DFT results

## ScInS₂ (No. 194), (11-20) face, 3.7 Å thick layer
HSEsol results
remark: doubtful: it includes the strain energy of another functional's geometry
surface energy: 0.50 J/m²

## La₃Bi₂Se (No. 164), (10-10) face, 3.9 Å thick layer
PET-OMat-S (machine-learned potential) results
surface energy: 0.96 J/m²

## Ba2Pt2Al (R-3m), (11-20) surface, 4.4 Å film
r²SCAN+SOC results
remark: doubtful: it includes the strain energy of another functional's geometry
surface energy: 0.66 J/m²

## La₃Co₂Ga₃ (No. 12), (010) face, 10.9 Å thick layer
rMS-RPBEl results
remark: doubtful: it includes the strain energy of another functional's geometry
surface energy: 1.30 J/m²

## V₃Mo₂ (No. 166), (11-20) face, 4.2 Å thick layer
MS-B86bl results
remark: doubtful: it includes the strain energy of another functional's geometry
surface energy: 2.88 J/m²

## Y₆Bi₅Te (No. 12), (010) face, 6.6 Å thick layer
SevenNet-0 (machine-learned potential) results
surface energy: 0.79 J/m²

## Ga₂Al₃As₃Sb₂ (No. 44), (010) face, 8.3 Å thick layer
r²SCAN+rVV10+SOC results
remark: doubtful: it includes the strain energy of another functional's geometry
surface energy: 0.79 J/m²

## LuScO2 (R-3m), (11-20) surface, 5.2 Å film
PBEsol results
surface energy: 1.27 J/m²